formula	space group	functional	lattice constant a [Å]	lattice constant c [Å]	density [g/cm³]	mean distance to the nearest neighbour [Å]	shortest distance from B to its first shell of neighbours [Å]	longest distance from B to its first shell of neighbours [Å]
BVSi2	R3m	PBE	3.011	19.09	3.919	2.227	2.097	2.151